First-principles data

We ran r2SCAN+rVV10 on Mo3Te4 (R-3, #148) and found that its elongation of the Wulff shape is 1, its Wulff shape flatness is 1.045, its Wulff-averaged surface energy is 0.47 J m⁻² and its E_f of a 5 nm nanoparticle is -0.188 eV atom⁻¹.

When barium yttrium oxide (BaY2O4) (Pnma, #62) is calculated with r2SCAN meta-GGA, the elongation of the Wulff shape is 1.11, the Wulff shape flatness is 1.06, the Wulff area ratio A_{hkl}/A_total for the dominant form is 22 %, the Wulff-averaged surface energy is 1.08 J m⁻², the E_f of a 5 nm nanoparticle is -3.450 eV atom⁻¹ and the ECS sphericity is 0.93.

We ran r2SCAN meta-GGA on Li6ZnGa2 (R-3m, #166) and found that its elongation of the Wulff shape is 1, its Wulff shape flatness is 1.11, its Wulff area ratio A_{hkl}/A_total for the dominant form is 42 %, its Wulff-averaged surface energy is 0.706 J m⁻², its E_f of a 5 nm nanoparticle is -0.157 eV atom⁻¹ and its ECS sphericity is 0.96.

We ran r2SCAN meta-GGA on ThMo2Ge2C (P4/mmm, #123) and found that its elongation of the Wulff shape is 1, its Wulff shape flatness is 1.3, its Wulff area ratio A_{hkl}/A_total for the dominant form is 31 %, its Wulff-averaged surface energy is 1.71 J m⁻², its E_f of a 5 nm nanoparticle is -0.223 eV atom⁻¹ and its ECS sphericity is 0.95.

We ran r2SCAN meta-GGA on Al8Ge (I4/mmm, #139) and found that its elongation of the Wulff shape is 1, its Wulff shape flatness is 1.01, its Wulff area ratio A_{hkl}/A_total for the dominant form is 41 %, its Wulff-averaged surface energy is 0.89 J m⁻², its E_f of a 5 nm nanoparticle is 0.180 eV atom⁻¹ and its ECS sphericity is 0.96.

When AgMnF6 (P-1, #2) is calculated with r2SCAN+U, the elongation of the Wulff shape is 1.19, the Wulff shape flatness is 1.51, the Wulff area ratio A_{hkl}/A_total for the dominant form is 44 %, the Wulff-averaged surface energy is 0.26 J m⁻², the E_f of a 5 nm nanoparticle is -2.047 eV atom⁻¹ and the ECS sphericity is 0.791.

We ran r2SCAN+rVV10 on Sr4Ni (Cmce, #64) and found that its elongation of the Wulff shape is 1.04, its Wulff shape flatness is 1.299, its Wulff area ratio A_{hkl}/A_total for the dominant form is 35 %, its Wulff-averaged surface energy is 0.51 J m⁻², its E_f of a 5 nm nanoparticle is 0.224 eV atom⁻¹ and its ECS sphericity is 0.92.

We ran r2SCAN meta-GGA on Y9In3O2 (P-3m1, #164) and found that its elongation of the Wulff shape is 1, its Wulff shape flatness is 1.04, its Wulff area ratio A_{hkl}/A_total for the dominant form is 38 %, its Wulff-averaged surface energy is 0.999 J m⁻², its E_f of a 5 nm nanoparticle is -1.013 eV atom⁻¹ and its ECS sphericity is 0.94.

We ran r2SCAN+rVV10 on Bi5Cu4S10 (C2/m) and found that its elongation of the Wulff shape is 1.06, its Wulff shape flatness is 1.23, its Wulff area ratio A_{hkl}/A_total for the dominant form is 29 %, its Wulff-averaged surface energy is 0.503 J m⁻², its E_f of a 5 nm nanoparticle is -0.292 eV atom⁻¹ and its ECS sphericity is 0.91.

When CdZnTe2 (I-42d, #122) is calculated with r2SCAN+rVV10, the elongation of the Wulff shape is 1.01, the Wulff shape flatness is 1, the Wulff area ratio A_{hkl}/A_total for the dominant form is 65 %, the Wulff-averaged surface energy is 0.40 J m⁻², the E_f of a 5 nm nanoparticle is -0.418 eV atom⁻¹ and the ECS sphericity is 0.91.

We ran r2SCAN+rVV10 on Ac4GeSe3 (I4/mmm, #139) and found that its elongation of the Wulff shape is 1.02, its Wulff shape flatness is 1, its Wulff-averaged surface energy is 0.74 J m⁻² and its E_f of a 5 nm nanoparticle is -1.727 eV atom⁻¹.

We ran r2SCAN meta-GGA on V3Mn3Si2 (R32, #155) and found that its elongation of the Wulff shape is 1, its Wulff shape flatness is 1.02, its Wulff-averaged surface energy is 2.158 J m⁻², its E_f of a 5 nm nanoparticle is -0.207 eV atom⁻¹ and its ECS sphericity is 0.97.

We ran r2SCAN+rVV10 on Sr2GeTe2Se2 (P21/m) and found that its elongation of the Wulff shape is 1.21, its Wulff shape flatness is 1.126, its Wulff area ratio A_{hkl}/A_total for the dominant form is 43 %, its Wulff-averaged surface energy is 0.38 J m⁻², its E_f of a 5 nm nanoparticle is -1.241 eV atom⁻¹ and its ECS sphericity is 0.87.

We ran r2SCAN meta-GGA on orthorhombic MnCoSi (Pnma) and found that its elongation of the Wulff shape is 1.109, its Wulff shape flatness is 1.06, its Wulff area ratio A_{hkl}/A_total for the dominant form is 28 %, its Wulff-averaged surface energy is 2.05 J m⁻², its E_f of a 5 nm nanoparticle is -0.268 eV atom⁻¹ and its ECS sphericity is 0.95.

We ran r2SCAN+D4 on tantalum triselenide (TaSe3) (P2_1/m, #11) and found that its elongation of the Wulff shape is 3.1, its Wulff shape flatness is 1.67, its Wulff area ratio A_{hkl}/A_total for the dominant form is 40 %, its Wulff-averaged surface energy is 0.27 J m⁻², its E_f of a 5 nm nanoparticle is -0.700 eV atom⁻¹ and its ECS sphericity is 0.72.

We ran r2SCAN meta-GGA on Zr2Pd3Cu (P4mm, #99) and found that its elongation of the Wulff shape is 1.09, its Wulff shape flatness is 1, its Wulff area ratio A_{hkl}/A_total for the dominant form is 40 %, its Wulff-averaged surface energy is 1.756 J m⁻², its E_f of a 5 nm nanoparticle is -0.429 eV atom⁻¹ and its ECS sphericity is 0.92.

When Hg2CdTe3 (Cc, #9) is calculated with r2SCAN+rVV10, the elongation of the Wulff shape is 1, the Wulff shape flatness is 1.028, the Wulff area ratio A_{hkl}/A_total for the dominant form is 33 %, the Wulff-averaged surface energy is 0.30 J m⁻², the E_f of a 5 nm nanoparticle is -0.191 eV atom⁻¹ and the ECS sphericity is 0.90.

When Sc2InSe (P6_3/mmc, #194) is calculated with r2SCAN+rVV10, the elongation of the Wulff shape is 1.6, the Wulff shape flatness is 1, the Wulff area ratio A_{hkl}/A_total for the dominant form is 50 %, the Wulff-averaged surface energy is 1.025 J m⁻², the E_f of a 5 nm nanoparticle is -0.965 eV atom⁻¹ and the ECS sphericity is 0.92.

We ran r2SCAN meta-GGA on Nb3Tc2 (P4/mmm) and found that its elongation of the Wulff shape is 1, its Wulff shape flatness is 1, its Wulff area ratio A_{hkl}/A_total for the dominant form is 36 %, its Wulff-averaged surface energy is 2.869 J m⁻², its E_f of a 5 nm nanoparticle is 0.025 eV atom⁻¹ and its ECS sphericity is 0.96.

When La2RuIn8 (P4/mmm) is calculated with r2SCAN+rVV10, the elongation of the Wulff shape is 1, the Wulff shape flatness is 1.04, the Wulff area ratio A_{hkl}/A_total for the dominant form is 30 %, the Wulff-averaged surface energy is 1.11 J m⁻², the E_f of a 5 nm nanoparticle is -0.284 eV atom⁻¹ and the ECS sphericity is 0.97.

We ran r2SCAN meta-GGA on monoclinic Nb6C5 and found that its elongation of the Wulff shape is 1.03, its Wulff shape flatness is 1.039, its Wulff area ratio A_{hkl}/A_total for the dominant form is 34 %, its Wulff-averaged surface energy is 1.85 J m⁻², its E_f of a 5 nm nanoparticle is -0.441 eV atom⁻¹ and its ECS sphericity is 0.81.

We ran r2SCAN meta-GGA on rutile-type rhodium dioxide and found that its elongation of the Wulff shape is 1.1, its Wulff shape flatness is 1, its Wulff area ratio A_{hkl}/A_total for the dominant form is 45 %, its Wulff-averaged surface energy is 1.639 J m⁻², its E_f of a 5 nm nanoparticle is -0.816 eV atom⁻¹ and its ECS sphericity is 0.91.

When LiNb8O10 (I4_1/amd, #141) is calculated with r2SCAN meta-GGA, the elongation of the Wulff shape is 1, the Wulff shape flatness is 1.406, the Wulff area ratio A_{hkl}/A_total for the dominant form is 38 %, the Wulff-averaged surface energy is 1.14 J m⁻², the E_f of a 5 nm nanoparticle is -2.179 eV atom⁻¹ and the ECS sphericity is 0.89.

When Nb2Si (I4/mcm, #140) is calculated with r2SCAN+rVV10, the elongation of the Wulff shape is 1, the Wulff shape flatness is 1.1, the Wulff area ratio A_{hkl}/A_total for the dominant form is 39 %, the Wulff-averaged surface energy is 2.828 J m⁻², the E_f of a 5 nm nanoparticle is -0.291 eV atom⁻¹ and the ECS sphericity is 0.98.